Relaxed structures from a DFT study of these cases:
- tetrakis(dimethylamido)hafnium adsorbed on a full inhibitor layer of butylphosphonic acid (bound by BuPO3H2 → PC4H10O3* + ½ H2; 4.8 per nm²) on bare Pt(111)
- the reaction Hf(NMe2)4 → Hf(NMe2)3* + NMe2* (Hf(NMe2)4 = tetrakis(dimethylamido)hafnium) at a full inhibitor layer of butylphosphonic acid (bound by BuPO3H2 → PC4H10O3* + ½ H2; 4.8 per nm²) on bare Pt(111)
- the reaction Hf(NMe2)4 → C8H23HfN4* + H* (by C-H scission; Hf(NMe2)4 = tetrakis(dimethylamido)hafnium) at a full inhibitor layer of butylphosphonic acid (bound by BuPO3H2 → PC4H10O3* + ½ H2; 4.8 per nm²) on bare Pt(111)
- the reaction [C4H9O3P]H* + Hf(NMe2)4 → [C4H9O3P]Hf(NMe2)3* + HNMe2 (Hf(NMe2)4 = tetrakis(dimethylamido)hafnium) at a full inhibitor layer of butylphosphonic acid (bound by BuPO3H2 → PC4H10O3* + ½ H2; 4.8 per nm²) on bare Pt(111)
- tetrakis(dimethylamido)hafnium adsorbed on a full inhibitor layer of butylphosphonic acid (bound by BuPO3H2 → PC4H10O3* + ½ H2; 4.8 per nm²), less one molecule per cell, on bare Pt(111)
- the reaction Hf(NMe2)4 → C8H23HfN4* + H* (by C-H scission; Hf(NMe2)4 = tetrakis(dimethylamido)hafnium) at a full inhibitor layer of butylphosphonic acid (bound by BuPO3H2 → PC4H10O3* + ½ H2; 4.8 per nm²), less one molecule per cell, on bare Pt(111)
- the reaction Hf(NMe2)4 → Hf(NMe2)3* + NMe2* (Hf(NMe2)4 = tetrakis(dimethylamido)hafnium) at a full inhibitor layer of butylphosphonic acid (bound by BuPO3H2 → PC4H10O3* + ½ H2; 4.8 per nm²), less one molecule per cell, on bare Pt(111)
- the reaction [C4H9O3P]H* + Hf(NMe2)4 → [C4H9O3P]Hf(NMe2)3* + HNMe2 (Hf(NMe2)4 = tetrakis(dimethylamido)hafnium) at a full inhibitor layer of butylphosphonic acid (bound by BuPO3H2 → PC4H10O3* + ½ H2; 4.8 per nm²), less one molecule per cell, on bare Pt(111)

They can include metastable forms and reference structures, such as a clean host or a free molecule. Learned potentials proposed many of the starting structures, and made any amorphous part.

A slab (C36H94HfN4O21P7Pt100), relaxed in r2SCAN+rVV10 with the first 50 atoms held:
263
Lattice="13.878 0 0 -6.939 12.0187 0 0 0 32.5" pbc="T T F"
Pt 0 1.602 6
Pt 2.776 1.602 6
Pt 5.551 1.602 6
Pt 8.327 1.602 6
Pt 11.102 1.602 6
Pt -1.388 4.006 6
Pt 1.388 4.006 6
Pt 4.163 4.006 6
Pt 6.939 4.006 6
Pt 9.715 4.006 6
Pt -2.776 6.41 6
Pt 0 6.41 6
Pt 2.776 6.41 6
Pt 5.551 6.41 6
Pt 8.327 6.41 6
Pt -4.163 8.814 6
Pt -1.388 8.814 6
Pt 1.388 8.814 6
Pt 4.163 8.814 6
Pt 6.939 8.814 6
Pt -5.551 11.217 6
Pt -2.776 11.217 6
Pt 0 11.217 6
Pt 2.776 11.217 6
Pt 5.551 11.217 6
Pt 1.388 0.801 8.266
Pt 4.163 0.801 8.266
Pt 6.939 0.801 8.266
Pt 9.715 0.801 8.266
Pt 12.49 0.801 8.266
Pt 0 3.205 8.266
Pt 2.776 3.205 8.266
Pt 5.551 3.205 8.266
Pt 8.327 3.205 8.266
Pt 11.102 3.205 8.266
Pt -1.388 5.609 8.266
Pt 1.388 5.609 8.266
Pt 4.163 5.609 8.266
Pt 6.939 5.609 8.266
Pt 9.715 5.609 8.266
Pt -2.776 8.012 8.266
Pt 0 8.012 8.266
Pt 2.776 8.012 8.266
Pt 5.551 8.012 8.266
Pt 8.327 8.012 8.266
Pt -4.163 10.416 8.266
Pt -1.388 10.416 8.266
Pt 1.388 10.416 8.266
Pt 4.163 10.416 8.266
Pt 6.939 10.416 8.266
Pt 0.01 0.03 10.535
Pt 8.322 0.023 10.525
Pt 11.101 0.002 10.492
Pt -1.372 2.399 10.533
Pt 1.389 2.387 10.52
Pt 4.18 2.412 10.531
Pt 9.705 2.4 10.536
Pt -2.777 4.815 10.537
Pt 0.01 4.802 10.49
Pt 2.811 4.782 10.535
Pt 5.561 4.778 10.549
Pt 8.325 4.799 10.517
Pt -4.152 7.19 10.545
Pt -1.401 7.198 10.517
Pt 1.398 7.214 10.514
Pt 4.182 7.193 10.496
Pt 6.95 7.216 10.535
Pt -2.774 9.621 10.512
Pt 0.022 9.603 10.526
Pt 2.758 9.609 10.51
Pt 5.566 9.62 10.515
Pt 8.312 9.609 10.52
Pt -4.137 12.005 10.535
Pt -1.394 12.01 10.524
Pt 6.964 2.396 10.565
Pt -1.374 8.805 12.743
Pt 4.145 8.815 12.725
Pt 2.784 1.598 12.766
Pt 5.555 1.586 12.784
Pt 11.108 1.61 12.772
Pt -1.382 4.008 12.777
Pt 1.391 4.019 12.762
Pt 6.963 3.956 12.845
Pt 9.753 3.987 12.805
Pt 0.022 6.393 12.757
Pt 2.779 6.396 12.765
Pt 5.512 6.41 12.793
Pt 8.363 6.406 12.802
Pt -4.175 8.818 12.751
Pt -5.562 11.226 12.768
Pt 0.015 11.205 12.762
Pt 2.791 11.207 12.763
Pt 5.536 11.242 12.769
Pt 6.906 8.845 12.931
Pt 0.018 1.621 12.997
Pt 8.327 1.575 13.018
Pt 4.143 3.98 13.033
Pt -2.739 6.42 12.983
Pt 1.391 8.799 12.966
Pt -2.769 11.198 12.954
H 6.948 5.6 13.674
C 0.203 1.943 15.032
C -2.555 6.584 15.035
C 1.475 8.598 15.014
C 6.795 8.792 14.98
C -2.673 11.062 15
C 8.503 1.341 15.055
H 0.545 2.979 15.12
C 4.289 3.895 15.091
H -3.978 8.185 15.145
H 8.775 0.289 15.206
H -1.639 7.152 15.238
H 1.392 7.522 15.213
H 7.386 7.912 15.243
H -2.658 9.994 15.249
H 5.297 11.821 15.161
H 9.376 1.944 15.33
H 4.287 2.826 15.339
H 5.287 4.288 15.317
H 4.886 7.814 15.254
H 2.476 8.925 15.315
H 7.322 9.686 15.334
H -1.705 11.482 15.291
H 3.043 0.772 15.405
H 1.009 1.285 15.364
H 11.982 2.236 15.407
H -2.392 5.56 15.386
H -0.582 9.145 15.365
H 4.809 9.57 15.354
H 9.228 6.621 15.493
H -4.758 11.266 15.497
H 6.43 1.123 15.64
C 5.421 8.7 15.621
H 2.242 4.245 15.713
H 3.233 5.694 15.671
C -3.762 7.24 15.672
H 0.559 10.44 15.659
C -3.8 11.749 15.736
H 7.044 2.755 15.794
H 9.757 4.148 15.783
C 0.411 9.359 15.776
C 7.315 1.702 15.93
C 12.84 1.731 15.87
C 3.248 4.625 15.925
C 12.503 0.275 16.121
H 6.455 11.773 16.489
H 7.98 5.111 16.555
H 10.453 0.587 16.749
H -0.861 2.222 16.842
C 10.153 4.012 16.797
H 11.128 3.554 16.92
C 11.356 0.084 17.105
H 8.092 7.858 17.146
C 5.567 8.609 17.138
H -4.89 9.341 17.145
C -3.658 7.558 17.166
H 4.168 11.044 17.182
C -3.55 11.72 17.241
C 0.44 8.985 17.258
C 7.676 1.442 17.399
C 3.574 4.445 17.415
H 6.168 7.724 17.375
H 0.152 7.934 17.375
H -2.759 8.151 17.364
H 4.256 0.331 17.462
H 7.968 0.394 17.528
H -1.766 5.694 17.464
H 6.122 9.481 17.502
H -3.278 10.703 17.545
H 8.572 2.014 17.645
H 3.631 3.371 17.64
H 4.572 4.854 17.613
C 8.17 4.922 17.616
H 3.706 7.596 17.561
C 8.97 8.336 17.577
H 1.461 9.074 17.641
H 1.833 1.14 17.728
H -0.508 4.485 17.734
H 3.596 9.339 17.737
N 9.498 4.357 17.832
H -3.559 6.652 17.768
H -1.517 9.772 17.785
C 4.252 8.48 17.901
H -0.21 10.928 17.937
H -5.604 11.493 17.929
H 7.426 4.224 17.995
C 2.182 0.151 18.05
H 6.001 2.68 18.067
C -0.474 9.879 18.094
H 1.554 4.724 18.167
C -1.11 5.274 18.223
H 8.069 5.832 18.202
H 2.513 6.184 18.201
C 6.557 1.792 18.394
C 2.562 5.103 18.359
H 5.809 1.001 18.493
H -0.416 6.068 18.539
P 11.688 0.679 18.779
O 11.037 2.045 18.948
O 13.166 0.612 19.046
N -1.85 4.761 19.337
P 8.682 8.514 19.33
O 7.773 9.756 19.534
P 4.6 8.351 19.657
P 2.536 0.328 19.791
P -0.344 9.557 19.849
H 6.777 9.682 19.81
O 3.944 11.764 19.783
O 5.396 7.075 19.91
H 6.96 7.212 19.908
O 7.975 7.249 19.893
H 0.35 0.539 19.962
O 3.516 1.489 19.983
P 7.195 2.132 20.03
O 8.367 3.065 19.952
Hf 10.369 3.796 19.982
O -3.873 8.751 20.021
H 4.469 10.941 19.998
H -0.257 3.54 20.074
P 2.871 4.779 20.104
H -2.205 8.377 20.08
O 5.339 9.589 20.118
H 4.868 5.724 20.157
O -1.221 8.31 20.2
H 2.993 2.41 20.265
O 4.441 4.793 20.31
H 2.403 8.806 20.287
O 1.056 9.41 20.296
H -3.824 10.15 20.251
C -0.957 4.324 20.395
O 3.224 8.201 20.416
O -3.558 11.154 20.356
H -1.94 11.003 20.518
O 1.224 0.514 20.561
O 2.317 3.47 20.55
O -0.962 10.825 20.599
O 7.695 0.821 20.707
H 5.494 3.414 20.67
H 7.042 0.079 20.767
H -0.387 5.155 20.832
H 2.577 6.807 20.824
O 6.067 2.668 20.964
O 2.211 5.892 20.969
H 10.168 1.33 21.159
H 12.56 1.538 21.274
H -1.528 3.915 21.252
H -2.305 6.301 21.348
N 9.789 5.17 21.404
N 10.558 2.11 21.691
H 7.817 4.504 21.785
C -3.205 6.193 21.948
H -3.71 7.166 21.975
C 11.898 1.657 22.127
H 8.115 6.212 22.126
C 8.553 5.208 22.169
H 8.695 2.539 22.592
H 11.826 0.702 22.655
H 12.324 2.397 22.806
C 9.712 2.296 22.884
H -2.91 5.954 22.982
H 8.722 4.983 23.233
H 9.7 1.387 23.493
H 10.11 3.118 23.477

A slab (C36H94HfN4O21P7Pt100), relaxed in r2SCAN+rVV10 with the first 50 atoms held:
263
Lattice="13.878 0 0 -6.939 12.0187 0 0 0 32.5" pbc="T T F"
Pt 0 1.602 6
Pt 2.776 1.602 6
Pt 5.551 1.602 6
Pt 8.327 1.602 6
Pt 11.102 1.602 6
Pt -1.388 4.006 6
Pt 1.388 4.006 6
Pt 4.163 4.006 6
Pt 6.939 4.006 6
Pt 9.715 4.006 6
Pt -2.776 6.41 6
Pt 0 6.41 6
Pt 2.776 6.41 6
Pt 5.551 6.41 6
Pt 8.327 6.41 6
Pt -4.163 8.814 6
Pt -1.388 8.814 6
Pt 1.388 8.814 6
Pt 4.163 8.814 6
Pt 6.939 8.814 6
Pt -5.551 11.217 6
Pt -2.776 11.217 6
Pt 0 11.217 6
Pt 2.776 11.217 6
Pt 5.551 11.217 6
Pt 1.388 0.801 8.266
Pt 4.163 0.801 8.266
Pt 6.939 0.801 8.266
Pt 9.715 0.801 8.266
Pt 12.49 0.801 8.266
Pt 0 3.205 8.266
Pt 2.776 3.205 8.266
Pt 5.551 3.205 8.266
Pt 8.327 3.205 8.266
Pt 11.102 3.205 8.266
Pt -1.388 5.609 8.266
Pt 1.388 5.609 8.266
Pt 4.163 5.609 8.266
Pt 6.939 5.609 8.266
Pt 9.715 5.609 8.266
Pt -2.776 8.012 8.266
Pt 0 8.012 8.266
Pt 2.776 8.012 8.266
Pt 5.551 8.012 8.266
Pt 8.327 8.012 8.266
Pt -4.163 10.416 8.266
Pt -1.388 10.416 8.266
Pt 1.388 10.416 8.266
Pt 4.163 10.416 8.266
Pt 6.939 10.416 8.266
Pt 0.008 0.019 10.525
Pt 8.323 0.021 10.533
Pt -1.376 2.4 10.526
Pt 1.384 2.392 10.517
Pt 4.177 2.41 10.519
Pt 6.962 2.39 10.545
Pt 9.706 2.401 10.527
Pt -2.778 4.824 10.524
Pt 0.006 4.814 10.488
Pt 2.796 4.796 10.523
Pt 5.549 4.792 10.526
Pt 8.323 4.813 10.499
Pt -4.141 7.204 10.546
Pt -1.405 7.209 10.53
Pt 1.385 7.229 10.522
Pt 4.169 7.21 10.493
Pt 6.951 7.229 10.531
Pt -2.772 9.627 10.528
Pt 0.016 9.609 10.537
Pt 2.759 9.614 10.524
Pt 5.571 9.612 10.528
Pt 8.32 9.605 10.525
Pt -4.142 12.004 10.531
Pt -1.397 12.006 10.527
Pt 4.164 12.015 10.493
Pt 2.782 1.609 12.754
Pt 5.561 1.6 12.774
Pt 11.101 1.611 12.764
Pt -1.396 4.02 12.756
Pt 1.38 4.021 12.753
Pt 6.95 4.017 12.778
Pt 9.725 4.008 12.775
Pt 0.011 6.404 12.77
Pt 2.78 6.417 12.757
Pt 5.552 6.41 12.769
Pt 8.318 6.402 12.782
Pt -4.168 8.814 12.775
Pt -1.387 8.807 12.77
Pt 4.155 8.812 12.751
Pt -5.563 11.218 12.762
Pt 0.012 11.225 12.773
Pt 2.789 11.218 12.776
Pt 5.537 11.232 12.767
Pt 0.006 1.616 12.949
Pt 8.335 1.604 13.007
Pt 4.16 4 12.951
Pt -2.772 6.413 13.004
Pt 1.384 8.811 12.984
Pt 6.928 8.821 12.978
Pt -2.779 11.215 12.972
C 0.088 1.694 15.003
C 4.171 3.97 15.008
C 1.46 8.758 15.049
C 6.905 8.851 15.041
C -2.724 11.183 15.03
C 8.523 1.639 15.065
C -2.65 6.388 15.069
H 1.107 2.016 15.245
H -0.034 0.658 15.339
H 9.491 2.116 15.252
H 4.17 2.915 15.305
H 7.227 3.343 15.303
H -0.816 3.633 15.327
H 5.138 4.401 15.284
H 3.02 5.766 15.323
H -1.7 6.877 15.316
H 1.392 7.7 15.33
H 7.183 7.837 15.345
H -3.969 8.071 15.331
H 2.456 9.13 15.31
H 7.711 9.533 15.332
H -2.614 10.13 15.311
H 5.281 10.253 15.328
H 0.395 10.603 15.322
H -1.803 11.708 15.304
H 8.594 0.595 15.388
H 2.863 0.805 15.376
H 11.936 2.282 15.431
H -2.581 5.333 15.355
H 4.8 8.562 15.374
H 2.071 4.292 15.452
H -0.607 9.175 15.488
H -4.835 11.247 15.472
H 9.139 6.512 15.555
H 6.478 1.819 15.741
C -0.92 2.597 15.68
C 3.051 4.729 15.69
C 5.593 9.261 15.681
C 0.384 9.58 15.726
C -3.918 11.796 15.726
C 7.421 2.379 15.795
C -3.814 7.068 15.756
C -0.735 2.534 17.195
C 3.29 4.737 17.199
C 5.687 9.274 17.209
C 0.564 9.657 17.246
C -3.716 11.811 17.242
C 7.801 2.655 17.254
H 8.684 3.303 17.273
C -3.622 7.211 17.272
H -5.058 8.832 17.324
H 11.13 3.335 17.423
H 4.298 5.121 17.382
H -0.213 11.67 17.397
H 4.048 0.476 17.478
H 1.444 1.005 17.488
H -0.76 1.477 17.484
H 0.258 2.909 17.471
H 6.303 4.202 17.459
H 2.276 6.623 17.539
H -2.712 7.79 17.475
H 1.591 9.951 17.477
H 6.392 10.049 17.533
H 3.863 10.425 17.474
H 3.268 3.714 17.591
H 6.087 8.318 17.56
H 3.646 8.681 17.594
H -1.43 10.425 17.628
H -3.409 10.817 17.585
H -3.489 6.228 17.736
H 0.402 8.672 17.701
H 8.094 1.728 17.762
H 8.156 7.271 17.79
C -0.392 10.687 17.849
H 1.283 5.223 17.936
C 9.04 7.912 17.88
C 4.32 9.504 17.854
C 1.964 0.198 18.01
C -1.805 3.301 17.981
C 6.66 3.331 18.018
C 2.305 5.615 17.97
H 5.804 2.657 18.137
H -5.675 11.381 18.099
H -1.511 4.331 18.19
O 11.119 1.093 18.974
H 11.406 0.231 19.427
P 11.716 2.436 19.504
O 8.138 5.023 19.536
O 2.974 2.168 19.57
P 7.144 3.922 19.645
P -4.7 8.396 19.599
P 4.369 9.643 19.648
P -0.224 10.886 19.621
P 2.336 0.823 19.652
P 2.807 5.779 19.683
O 4.26 6.205 19.733
O -3.502 9.274 19.839
H -2.409 5.436 19.927
O 7.928 9.301 19.922
O 6.012 0.232 20.014
H -0.721 6.031 19.982
H 4.899 7.553 20.046
O 1.201 10.983 20.042
H 2.721 3.541 20.068
H 8.726 6.266 20.124
H 7.062 8.873 20.088
H -1.894 9.473 20.103
H 2.175 10.037 20.113
O 4.896 10.96 20.098
H 5.03 0.172 20.154
H 5.297 5.038 20.16
O 5.294 8.484 20.184
O 2.939 9.284 20.181
H -3.71 10.845 20.172
O -0.948 9.699 20.332
O -3.552 11.833 20.291
H 0.291 1.314 20.409
H 7.126 1.909 20.429
O -0.913 2.226 20.376
O 7.725 2.676 20.421
O 10.745 3.186 20.409
O 2.497 4.475 20.44
O 1.875 6.828 20.381
H 2.238 7.747 20.359
O 1.082 0.685 20.548
O 5.849 4.261 20.455
C -1.664 5.931 20.548
O 9.157 7.128 20.486
H -2.013 6.952 20.748
H 9.4 1.135 21.484
H 11.678 0.493 21.56
H 0.924 3.269 21.844
N -1.464 5.206 21.779
H 9.697 5.148 22.144
H 2.697 11.549 22.213
C 9.824 0.601 22.332
Hf 11.832 3.243 22.282
N 11.272 0.878 22.412
H 0.296 6.22 22.354
C -0.718 6.012 22.724
C 0.956 3.05 22.909
H -1.208 6.985 22.874
H 8.37 4.35 23.003
H 1.538 2.129 23.057
C 9.389 4.745 23.109
H 9.342 0.949 23.245
H 1.507 3.87 23.395
H 4.722 11.045 23.378
C 11.897 0.09 23.49
H 12.976 0.228 23.457
N -0.382 2.932 23.451
N 10.306 3.707 23.557
H -0.635 5.505 23.685
H 9.357 5.582 23.822
H 11.527 0.426 24.459
H 8.816 2.773 24.722
C 9.856 3.124 24.796
C -0.341 2.693 24.874
H 0.188 1.759 25.118
H 10.474 2.272 25.085
H -1.344 2.635 25.3
H 0.191 3.504 25.394
H 9.888 3.854 25.619

A slab (C36H94HfN4O21P7Pt100, net moment 0.5 μB), relaxed in r2SCAN+rVV10 with the first 50 atoms held:
263
Lattice="13.878 0 0 -6.939 12.0187 0 0 0 32.5" pbc="T T F"
Pt 0 1.602 6
Pt 2.776 1.602 6
Pt 5.551 1.602 6
Pt 8.327 1.602 6
Pt 11.102 1.602 6
Pt -1.388 4.006 6
Pt 1.388 4.006 6
Pt 4.163 4.006 6
Pt 6.939 4.006 6
Pt 9.715 4.006 6
Pt -2.776 6.41 6
Pt 0 6.41 6
Pt 2.776 6.41 6
Pt 5.551 6.41 6
Pt 8.327 6.41 6
Pt -4.163 8.814 6
Pt -1.388 8.814 6
Pt 1.388 8.814 6
Pt 4.163 8.814 6
Pt 6.939 8.814 6
Pt -5.551 11.217 6
Pt -2.776 11.217 6
Pt 0 11.217 6
Pt 2.776 11.217 6
Pt 5.551 11.217 6
Pt 1.388 0.801 8.266
Pt 4.163 0.801 8.266
Pt 6.939 0.801 8.266
Pt 9.715 0.801 8.266
Pt 12.49 0.801 8.266
Pt 0 3.205 8.266
Pt 2.776 3.205 8.266
Pt 5.551 3.205 8.266
Pt 8.327 3.205 8.266
Pt 11.102 3.205 8.266
Pt -1.388 5.609 8.266
Pt 1.388 5.609 8.266
Pt 4.163 5.609 8.266
Pt 6.939 5.609 8.266
Pt 9.715 5.609 8.266
Pt -2.776 8.012 8.266
Pt 0 8.012 8.266
Pt 2.776 8.012 8.266
Pt 5.551 8.012 8.266
Pt 8.327 8.012 8.266
Pt -4.163 10.416 8.266
Pt -1.388 10.416 8.266
Pt 1.388 10.416 8.266
Pt 4.163 10.416 8.266
Pt 6.939 10.416 8.266
Pt 0.007 0.019 10.525
Pt 8.323 0.02 10.533
Pt -1.376 2.4 10.526
Pt 1.383 2.391 10.517
Pt 4.176 2.41 10.52
Pt 6.962 2.389 10.545
Pt 9.706 2.401 10.527
Pt -2.778 4.823 10.524
Pt 0.006 4.813 10.488
Pt 2.796 4.795 10.523
Pt 5.548 4.792 10.526
Pt 8.323 4.813 10.499
Pt -4.142 7.203 10.546
Pt -1.405 7.208 10.53
Pt 1.385 7.228 10.522
Pt 4.169 7.209 10.493
Pt 6.951 7.229 10.531
Pt -2.772 9.627 10.528
Pt 0.015 9.608 10.537
Pt 2.759 9.614 10.525
Pt 5.571 9.611 10.528
Pt 8.32 9.605 10.525
Pt -4.143 12.004 10.532
Pt -1.397 12.006 10.527
Pt 4.163 12.014 10.493
Pt 2.78 1.609 12.754
Pt 5.56 1.599 12.774
Pt 11.1 1.61 12.764
Pt -1.397 4.019 12.756
Pt 1.379 4.019 12.754
Pt 6.949 4.016 12.777
Pt 9.724 4.007 12.775
Pt 0.01 6.402 12.77
Pt 2.779 6.416 12.757
Pt 5.551 6.409 12.769
Pt 8.318 6.401 12.782
Pt -4.168 8.813 12.774
Pt -1.388 8.806 12.769
Pt 4.155 8.81 12.751
Pt -5.564 11.217 12.762
Pt 0.011 11.224 12.772
Pt 2.788 11.217 12.776
Pt 5.536 11.231 12.767
Pt 0.005 1.615 12.952
Pt 8.334 1.602 13.005
Pt 4.159 3.999 12.952
Pt -2.773 6.412 13.004
Pt 1.383 8.809 12.984
Pt 6.928 8.82 12.978
Pt -2.779 11.214 12.971
C 0.085 1.692 15.006
C 4.171 3.971 15.009
C 1.456 8.749 15.049
C 6.906 8.849 15.041
C -2.722 11.182 15.028
C 8.522 1.637 15.063
C -2.652 6.386 15.069
H 1.105 2.009 15.249
H -0.043 0.655 15.341
H 9.492 2.109 15.252
H 4.169 2.916 15.308
H 7.232 3.347 15.298
H -0.808 3.635 15.333
H 5.14 4.4 15.284
H 3.022 5.768 15.32
H -1.701 6.874 15.317
H 1.376 7.693 15.328
H 7.177 7.833 15.345
H -3.967 8.072 15.33
H 2.456 9.109 15.313
H 7.716 9.525 15.333
H -2.611 10.129 15.31
H 5.289 10.26 15.327
H 0.41 10.606 15.323
H -1.801 11.709 15.302
H 8.587 0.592 15.387
H 2.861 0.802 15.372
H 11.936 2.291 15.431
H -2.585 5.332 15.355
H 4.799 8.573 15.374
H 2.074 4.295 15.46
H -0.607 9.189 15.485
H -4.832 11.243 15.471
H 9.137 6.516 15.553
H 6.477 1.827 15.736
C -0.92 2.599 15.684
C 3.054 4.733 15.693
C 5.596 9.266 15.68
C 0.388 9.582 15.725
C -3.917 11.794 15.724
C 7.422 2.383 15.791
C -3.815 7.069 15.756
C -0.739 2.53 17.199
C 3.298 4.75 17.2
C 5.689 9.279 17.209
C 0.563 9.655 17.246
C -3.714 11.813 17.24
C 7.801 2.659 17.251
H 8.684 3.308 17.27
C -3.624 7.211 17.271
H -5.05 8.841 17.325
H 11.13 3.341 17.426
H 4.305 5.139 17.379
H -0.192 11.676 17.396
H 4.048 0.481 17.475
H 1.446 1.007 17.483
H -0.773 1.473 17.486
H 0.256 2.897 17.479
H 6.304 4.208 17.453
H 2.282 6.635 17.539
H -2.712 7.786 17.475
H 1.593 9.937 17.482
H 6.396 10.051 17.533
H 3.866 10.433 17.47
H 3.281 3.728 17.597
H 6.086 8.321 17.56
H 3.647 8.69 17.592
H -1.423 10.445 17.619
H -3.406 10.821 17.585
H -3.497 6.227 17.736
H 0.389 8.671 17.699
H 8.093 1.733 17.759
H 8.154 7.284 17.786
C -0.384 10.695 17.846
H 1.288 5.233 17.931
C 9.042 7.919 17.879
C 4.322 9.512 17.852
C 1.964 0.199 18.006
C -1.805 3.305 17.984
C 6.659 3.336 18.012
C 2.31 5.626 17.969
H 5.801 2.662 18.127
H -5.676 11.382 18.09
H -1.506 4.334 18.19
O 11.101 1.106 18.988
H 11.396 0.241 19.432
P 11.712 2.445 19.509
O 8.134 5.022 19.54
P 2.33 0.82 19.649
O 2.957 2.17 19.578
P 7.138 3.922 19.641
P -4.698 8.396 19.598
P 4.368 9.652 19.645
P -0.223 10.891 19.618
P 2.806 5.787 19.685
O 4.258 6.214 19.744
O -3.5 9.275 19.843
H -2.384 5.453 19.947
O 7.931 9.298 19.93
O 6.01 0.236 20.013
H -0.697 6.049 20.017
H 4.898 7.563 20.048
O 1.2 10.989 20.047
H 5.028 0.175 20.149
H 2.712 3.548 20.068
H 8.728 6.267 20.122
H 7.062 8.873 20.086
H -1.894 9.478 20.096
H 2.174 10.045 20.112
O 4.892 10.971 20.097
H 5.294 5.041 20.16
O 5.294 8.494 20.184
O 2.939 9.292 20.179
H -3.709 10.845 20.169
O -0.948 9.703 20.326
O -3.554 11.834 20.289
H 0.289 1.298 20.409
H 7.119 1.904 20.415
O -0.918 2.229 20.382
O 7.717 2.673 20.415
O 10.752 3.207 20.416
O 2.491 4.483 20.439
O 1.87 6.836 20.382
H 2.233 7.755 20.358
O 1.074 0.668 20.544
O 5.842 4.259 20.45
O 9.167 7.125 20.482
C -1.643 5.946 20.574
H -1.992 6.967 20.779
H 9.398 1.148 21.47
H 11.669 0.471 21.566
H 0.947 3.202 21.825
N -1.446 5.215 21.801
H 9.674 4.99 22.04
H 2.668 11.571 22.224
C 9.811 0.621 22.328
Hf 11.833 3.219 22.289
N 11.263 0.877 22.409
H 0.312 6.214 22.388
C -0.704 6.009 22.755
C 0.97 3.012 22.896
H -1.189 6.983 22.908
H 8.364 4.229 22.951
C 9.373 4.655 23.034
H 1.545 2.091 23.071
H 9.333 0.992 23.233
N -0.372 2.917 23.433
H 1.523 3.841 23.363
H 4.677 11.06 23.417
C 11.87 0.102 23.508
H 12.951 0.222 23.478
N 10.314 3.676 23.565
H -0.627 5.494 23.712
H 9.319 5.543 23.678
H 11.499 0.467 24.466
H 8.833 2.784 24.77
C 9.862 3.168 24.835
C -0.336 2.714 24.863
H 0.184 1.781 25.131
H 10.497 2.354 25.191
H -1.34 2.676 25.288
H 0.202 3.533 25.364
H 9.861 3.952 25.606
